Calculated properties

Compound  System  Functional  Remark  Elastic stiffness coefficient c44 (Voigt notation) [GPa]  Elastic stiffness coefficient c55 (Voigt notation) [GPa]  Elastic stiffness coefficient c66 (Voigt notation) [GPa]
polar Pca2₁ phase of Hf0.5Zr0.5O2 with 6.25 cat.% Mg and compensating vacancies on 3.12% of O sites  (111)-oriented film, ε = 0% (biaxial), one Hf15Zr15Mg2O62 special quasirandom structure, monodomain, x1 along the long cell axis, x3 along P referenced to fluorite  DFT (r2SCAN)  not checked against measurements  76  74  100
polar Pca2₁ phase of ZrO2 with 3.12 cat.% Mg and compensating vacancies on 1.56% of O sites  (001)-oriented film, ε = 0% (biaxial), one Zr31MgO63 special quasirandom structure, monodomain, x1 along the long cell axis, x3 along P referenced to fluorite  DFT (LDA)  not checked against measurements  80  84  119